DFT results

FePdSe4 (space group P2_1/c) was studied in r2SCAN, where its lattice constant a equals 6.010 angstrom, its length of lattice vector b equals 6.001 angstrom, its unit-cell edge length c equals 5.964 angstrom, its ρ_calc equals 7.383 g/cm^3 and its nearest-neighbor distance averaged over all atoms equals 2.414 angstrom.
Within PBEsol, La2NiLiSi4 (space group Amm2) is found to have a density of states N(E) averaged over approximately E_F ± 0.2 eV of 0.288 states/eV per atom.
hcp argon (space group P6_3/mmc) was studied in rVV10 (remark: doubtful: two programs disagree under rVV10), where its volume per atom equals 34.6 A^3/atom.
Within PET-OMat-S (machine-learned potential), HfZr2Pt4Ge4 (space group Immm) (at 4 GPa) is found to have a volume per atom of 17.1 A^3/atom.
Within PBEsol, CdCrSi4O10 (space group P4/ncc) is found to have an elastic stiffness constant C44 of 17.43 GPa, a max. atomic spin moment m_s of 3.112 Bohr magnetons, a Poisson's ratio ν_H in the Hill approximation of 0.388, a polycrystalline longitudinal sound velocity of 6.561 km/s, a v_t (polycrystal) of 2.806 km/s and a Θ_D (elastic) of 404.5 K.
Within PBEsol+DMFT, ordered BaReRhAs1.5P0.5 (space group C2) (at 4.5 GPa) is found to have a maximum PM-phase persistent d-shell moment of 0.037 Bohr magnetons, a maximum instantaneous local moment of a d shell of 1.144 Bohr magnetons and a quasiparticle mass renormalization of 1.021.
KAg2SbCl6 (space group R3) was studied in WC, where its effective mass of electrons equals 1.04 m_e.
Within PET-OMat-S (machine-learned potential), Pb5CdSe6 (space group C2/m) is found to have a minimum optical phonon frequency ω_min at the Γ point (imaginary modes negative) of 26.70 cm⁻¹.